DFT results

rev-vdW-DF2 gives WSe2 (4 layers, stacked AbA BcB CaC AbA) (site letters run upward, anions uppercase, doped between two symmetric gate electrodes, Fermi statistics at 300 K, nuclei fixed, step = V_above − V_below with each vacuum potential extrapolated to mid-height between the outermost atoms) (remark: the same calculation in r2SCAN+rVV10 missed its lab check) a potential jump when doped with 3×10¹³ h⁺/cm² of -39.6 mV, a potential jump when doped with 1×10¹³ h⁺/cm² of -105.9 mV, a potential jump when doped with 0.3×10¹³ h⁺/cm² of -142.2 mV, a potential step at charge neutrality of -160.5 mV, an electrostatic potential jump at a sheet electron density of 0.3×10¹³ cm⁻² of -140.0 mV and an electrostatic potential jump at a sheet electron density of 1×10¹³ cm⁻² of -100.2 mV.

rev-vdW-DF2 gives a 4-layer stack of InSe in AbbA BccB CaaC AbbA stacking (sites lettered from the bottom, anions in capitals, doped by two symmetric gates, carriers at 300 K, atoms held fixed, steps are vacuum above minus below, each extrapolated to the plane midway between the outermost atoms) (remark: the same calculation in r2SCAN+rVV10 missed its lab check) a potential jump when doped with 3×10¹³ h⁺/cm² of -19.1 mV, a potential jump when doped with 1×10¹³ h⁺/cm² of -20.8 mV, a potential jump when doped with 0.3×10¹³ h⁺/cm² of -21.7 mV, a potential step at charge neutrality of -22.2 mV, an electrostatic potential jump at a sheet electron density of 0.3×10¹³ cm⁻² of -25.5 mV and an electrostatic potential jump at a sheet electron density of 1×10¹³ cm⁻² of -30.5 mV.

rev-vdW-DF2 with spin-orbit coupling gives a 4-layer stack of BN in Ab Bc Ab Bc stacking (site letters run upward, anions uppercase, doped between two symmetric gate electrodes, Fermi statistics at 300 K, nuclei fixed, step = V_above − V_below with each vacuum potential extrapolated to mid-height between the outermost atoms) (remark: the same calculation in r2SCAN+rVV10 missed its lab check) a potential jump when doped with 3×10¹³ h⁺/cm² of 18.3 mV, a potential jump when doped with 1×10¹³ h⁺/cm² of 51.5 mV, a potential jump when doped with 0.3×10¹³ h⁺/cm² of 94.8 mV and a potential step at charge neutrality of 133.6 mV.

DFT-LDA predicts that an AbA-CbC-stacked antiparallel bilayer with WS2 on top of MoS2 (sites lettered from the bottom, anions in capitals, strained to a common lattice, doped by two symmetric gates, carriers at 300 K, atoms held fixed, steps are vacuum above minus below, each extrapolated to the plane midway between the outermost atoms) (remark: the same calculation in r2SCAN+rVV10 missed its lab check) has a potential jump when doped with 3×10¹³ h⁺/cm² of 66.1 mV, a potential jump when doped with 1×10¹³ h⁺/cm² of 48.2 mV, a potential jump when doped with 0.3×10¹³ h⁺/cm² of 40.9 mV, a potential step at charge neutrality of 37.6 mV, an electrostatic potential jump at a sheet electron density of 0.3×10¹³ cm⁻² of 52.7 mV and an electrostatic potential jump at a sheet electron density of 1×10¹³ cm⁻² of 82.1 mV.

rev-vdW-DF2 gives an anti-aligned SnS2 bilayer in the AbC AcB registry (site letters run upward, anions uppercase, doped between two symmetric gate electrodes, Fermi statistics at 300 K, nuclei fixed, step = V_above − V_below with each vacuum potential extrapolated to mid-height between the outermost atoms) (remark: the same calculation in r2SCAN+rVV10 missed its lab check) a potential jump when doped with 3×10¹³ h⁺/cm² of 5.6 mV, a potential jump when doped with 1×10¹³ h⁺/cm² of 10.6 mV, a potential jump when doped with 0.3×10¹³ h⁺/cm² of 15.4 mV, a potential step at charge neutrality of 18.7 mV, an electrostatic potential jump at a sheet electron density of 0.3×10¹³ cm⁻² of 11.8 mV and an electrostatic potential jump at a sheet electron density of 1×10¹³ cm⁻² of -0.4 mV.

r²SCAN+rVV10 gives a 4-layer stack of H-MoTe2 in AbA BcB AbA BcB stacking (site letters run upward, anions uppercase, doped between two symmetric gate electrodes, Fermi statistics at 300 K, nuclei fixed, step = V_above − V_below with each vacuum potential extrapolated to mid-height between the outermost atoms) (remark: this method missed its lab check) a potential jump when doped with 3×10¹³ h⁺/cm² of -12.2 mV, a potential jump when doped with 1×10¹³ h⁺/cm² of -32.7 mV, a potential jump when doped with 0.3×10¹³ h⁺/cm² of -48.2 mV, a potential step at charge neutrality of -51.6 mV, an electrostatic potential jump at a sheet electron density of 0.3×10¹³ cm⁻² of -49.9 mV and an electrostatic potential jump at a sheet electron density of 1×10¹³ cm⁻² of -39.8 mV.

rev-vdW-DF2 with spin-orbit coupling gives AbA BcB-stacked Janus bilayer MoSSe (Se-Mo-S/S-Mo-Se) (site letters run upward, anions uppercase, doped between two symmetric gate electrodes, Fermi statistics at 300 K, nuclei fixed, step = V_above − V_below with each vacuum potential extrapolated to mid-height between the outermost atoms) (remark: the same calculation in r2SCAN+rVV10 missed its lab check) a potential jump when doped with 3×10¹³ h⁺/cm² of -63.5 mV, a potential jump when doped with 1×10¹³ h⁺/cm² of -71.3 mV, a potential jump when doped with 0.3×10¹³ h⁺/cm² of -74.3 mV, a potential step at charge neutrality of -75.6 mV, an electrostatic potential jump at a sheet electron density of 0.3×10¹³ cm⁻² of -67.6 mV and an electrostatic potential jump at a sheet electron density of 1×10¹³ cm⁻² of -52.8 mV.

r²SCAN+rVV10 gives a 4-layer MoSe2 nanosheet with AbA–BcB–AbA–BcB interlayer registry (site letters run upward, anions uppercase, doped between two symmetric gate electrodes, Fermi statistics at 300 K, nuclei fixed, step = V_above − V_below with each vacuum potential extrapolated to mid-height between the outermost atoms) (remark: this method missed its lab check) a potential jump when doped with 3×10¹³ h⁺/cm² of -43.4 mV, a potential jump when doped with 1×10¹³ h⁺/cm² of -53.3 mV, a potential jump when doped with 0.3×10¹³ h⁺/cm² of -51.2 mV, a potential step at charge neutrality of -48.4 mV, an electrostatic potential jump at a sheet electron density of 0.3×10¹³ cm⁻² of -48.4 mV and an electrostatic potential jump at a sheet electron density of 1×10¹³ cm⁻² of -41.9 mV.

r²SCAN+rVV10 gives a parallel bilayer of MoSi2N4 in AbBcBbA BcCaCcB stacking (sites lettered from the bottom, anions in capitals, doped by two symmetric gates, carriers at 300 K, atoms held fixed, steps are vacuum above minus below, each extrapolated to the plane midway between the outermost atoms) (remark: this method missed its lab check) a potential jump when doped with 3×10¹³ h⁺/cm² of 12.7 mV, a potential jump when doped with 1×10¹³ h⁺/cm² of 38.4 mV, a potential jump when doped with 0.3×10¹³ h⁺/cm² of 85.2 mV, a potential step at charge neutrality of 129.7 mV, an electrostatic potential jump at a sheet electron density of 0.3×10¹³ cm⁻² of 75.3 mV and an electrostatic potential jump at a sheet electron density of 1×10¹³ cm⁻² of 34.0 mV.

rev-vdW-DF2 with spin-orbit coupling predicts that 2L MoS2 (3R, AbA/BcB) (site letters run upward, anions uppercase, doped between two symmetric gate electrodes, Fermi statistics at 300 K, nuclei fixed, step = V_above − V_below with each vacuum potential extrapolated to mid-height between the outermost atoms) (remark: the same calculation in r2SCAN+rVV10 missed its lab check) has a potential jump when doped with 3×10¹³ h⁺/cm² of -47.1 mV, a potential jump when doped with 1×10¹³ h⁺/cm² of -57.0 mV, a potential jump when doped with 0.3×10¹³ h⁺/cm² of -61.0 mV, a potential step at charge neutrality of -62.8 mV, an electrostatic potential jump at a sheet electron density of 0.3×10¹³ cm⁻² of -55.8 mV and an electrostatic potential jump at a sheet electron density of 1×10¹³ cm⁻² of -43.2 mV.

rev-vdW-DF2 gives AbA BcB-stacked Janus bilayer WSSe (Se-W-S/S-W-Se) (site letters run upward, anions uppercase, doped between two symmetric gate electrodes, Fermi statistics at 300 K, nuclei fixed, step = V_above − V_below with each vacuum potential extrapolated to mid-height between the outermost atoms) (remark: the same calculation in r2SCAN+rVV10 missed its lab check) a potential jump when doped with 3×10¹³ h⁺/cm² of -58.9 mV, a potential jump when doped with 1×10¹³ h⁺/cm² of -67.9 mV, a potential jump when doped with 0.3×10¹³ h⁺/cm² of -71.4 mV, a potential step at charge neutrality of -73.0 mV, an electrostatic potential jump at a sheet electron density of 0.3×10¹³ cm⁻² of -65.2 mV and an electrostatic potential jump at a sheet electron density of 1×10¹³ cm⁻² of -50.6 mV.

rev-vdW-DF2 predicts that an AbA-CbC-stacked antiparallel bilayer with MoSe2 on top of WSe2 (sites lettered from the bottom, anions in capitals, strained to a common lattice, doped by two symmetric gates, carriers at 300 K, atoms held fixed, steps are vacuum above minus below, each extrapolated to the plane midway between the outermost atoms) (remark: the same calculation in r2SCAN+rVV10 missed its lab check) has a potential jump when doped with 3×10¹³ h⁺/cm² of -111.0 mV, a potential jump when doped with 1×10¹³ h⁺/cm² of -70.4 mV, a potential jump when doped with 0.3×10¹³ h⁺/cm² of -49.9 mV, a potential step at charge neutrality of -38.9 mV, an electrostatic potential jump at a sheet electron density of 0.3×10¹³ cm⁻² of -52.5 mV and an electrostatic potential jump at a sheet electron density of 1×10¹³ cm⁻² of -80.4 mV.

DFT-LDA predicts that a 3-layer-thick WS2 nanosheet in AbA/BcB/CaC registry (site letters run upward, anions uppercase, doped between two symmetric gate electrodes, Fermi statistics at 300 K, nuclei fixed, step = V_above − V_below with each vacuum potential extrapolated to mid-height between the outermost atoms) (remark: the same calculation in r2SCAN+rVV10 missed its lab check) has a potential jump when doped with 3×10¹³ h⁺/cm² of -99.1 mV, a potential jump when doped with 1×10¹³ h⁺/cm² of -137.3 mV, a potential jump when doped with 0.3×10¹³ h⁺/cm² of -152.4 mV, a potential step at charge neutrality of -159.2 mV, an electrostatic potential jump at a sheet electron density of 0.3×10¹³ cm⁻² of -145.8 mV and an electrostatic potential jump at a sheet electron density of 1×10¹³ cm⁻² of -118.1 mV.

rev-vdW-DF2 with spin-orbit coupling gives a parallel bilayer of WSi2N4 in AbBcBbA BcCaCcB stacking (sites lettered from the bottom, anions in capitals, doped by two symmetric gates, carriers at 300 K, atoms held fixed, steps are vacuum above minus below, each extrapolated to the plane midway between the outermost atoms) (remark: the same calculation in r2SCAN+rVV10 missed its lab check) a potential jump when doped with 3×10¹³ h⁺/cm² of 13.6 mV, a potential jump when doped with 1×10¹³ h⁺/cm² of 42.2 mV, a potential jump when doped with 0.3×10¹³ h⁺/cm² of 93.5 mV, a potential step at charge neutrality of 139.2 mV, an electrostatic potential jump at a sheet electron density of 0.3×10¹³ cm⁻² of 84.4 mV and an electrostatic potential jump at a sheet electron density of 1×10¹³ cm⁻² of 40.4 mV.

DFT-LDA predicts that an anti-aligned PtS2 bilayer in the AbC AcB registry (site letters run upward, anions uppercase, doped between two symmetric gate electrodes, Fermi statistics at 300 K, nuclei fixed, step = V_above − V_below with each vacuum potential extrapolated to mid-height between the outermost atoms) (remark: the same calculation in r2SCAN+rVV10 missed its lab check) has a potential jump when doped with 3×10¹³ h⁺/cm² of 130.7 mV, a potential jump when doped with 1×10¹³ h⁺/cm² of 136.7 mV, a potential jump when doped with 0.3×10¹³ h⁺/cm² of 138.7 mV, a potential step at charge neutrality of 139.9 mV, an electrostatic potential jump at a sheet electron density of 0.3×10¹³ cm⁻² of 136.7 mV and an electrostatic potential jump at a sheet electron density of 1×10¹³ cm⁻² of 129.6 mV.

rev-vdW-DF2 with spin-orbit coupling predicts that monolayer α-In2Se3 (tetrahedral side up) atop monolayer α-In2Se3 (tetrahedral side down) in the AbBcA BaCcB arrangement (site letters run upward, anions uppercase, doped between two symmetric gate electrodes, Fermi statistics at 300 K, nuclei fixed, step = V_above − V_below with each vacuum potential extrapolated to mid-height between the outermost atoms) (remark: the same calculation in r2SCAN+rVV10 missed its lab check) has a potential jump when doped with 3×10¹³ h⁺/cm² of 20.7 mV, a potential jump when doped with 1×10¹³ h⁺/cm² of 27.2 mV, a potential jump when doped with 0.3×10¹³ h⁺/cm² of 30.7 mV, a potential step at charge neutrality of 32.6 mV, an electrostatic potential jump at a sheet electron density of 0.3×10¹³ cm⁻² of 31.4 mV and an electrostatic potential jump at a sheet electron density of 1×10¹³ cm⁻² of 28.2 mV.